DFT results

Crystal & Space group & Method & Formation energy per atom [eV atom⁻¹] & experiment \\
\hline
YCuSi & P63/mmc & r2SCAN+rVV10 & -0.74 & - \\
CuS & F-43m & r2SCAN meta-GGA & -0.28 & CuS (covellite, P63/mmc): formation enthalpy = -53.1 kJ/mol, or -0.275 eV/atom (298.15 K) \\
BaInSbO & Pmn21 & r2SCAN meta-GGA & -1.59 & - \\
Tl2Ag2SnTe4 & C222, No. 21 & r2SCAN+rVV10 & -0.14 & - \\
Tl2BaS2 & R-3m & r2SCAN+rVV10 & -1.23 & - \\
MgSc6S8 & Fm-3m, No. 225 & DFT (PBEsol) & -1.96 & - \\
BaSn2Ge4 & Cmcm, No. 63 & r2SCAN+rVV10 & -0.24 & - \\
CsTaB2O6 & Pmn21 & r2SCAN+rVV10 & -2.82 & - \\
H5As3O10 (triarsenic acid) & P-1, No. 2 & HSE06+D3 & -1.14 & (As2O5)3(H2O)5 (phase not stated): formation enthalpy = -4248.4 kJ/mol, or -1.2231 eV/atom (298 K) \\
Zr3Te4S2 & P3m1, No. 156 & r2SCAN+D4 & -1.30 & - \\
Cs2SrPbF6 & Pc, No. 7 & r2SCAN meta-GGA & -3.19 & - \\
Eu2SnCl6 & P-62m, No. 189 & r2SCAN+rVV10 & -2.28 & - \\
NaTl3 & P6/mmm, No. 191 & r2SCAN meta-GGA & -0.04 & - \\
K3CuMo2O8 & P21/c, No. 14 & r2SCAN meta-GGA & -2.04 & - \\
TiTa2 & P-3m1, No. 164 & r2SCAN meta-GGA & 0.05 & - \\
BiAuO2 & R-3m & r2SCAN+rVV10 & -0.74 & - \\
GeSbTe & R-3m, No. 166 & rev-vdW-DF2 & -0.03 & - \\
EuTaN2 & R-3m, No. 166 & r2SCAN meta-GGA & -1.39 & - \\
Tl4ZrS4 & P-1, No. 2 & r2SCAN+rVV10 & -0.95 & - \\
Cs2NaGaAs2 & Ibam, No. 72 & r2SCAN+rVV10 & -0.68 & - \\
IrPdB & Fdd2, No. 43 & r2SCAN meta-GGA & -0.31 & - \\
Li2ReO3 & R-3c & r2SCAN meta-GGA & -1.85 & - \\
Cs2CaSnH6 & P4mm, No. 99 & r2SCAN meta-GGA & -0.22 & - \\
CdZr(BO3)2 & R32, No. 155 & r2SCAN+rVV10 & -2.69 & - \\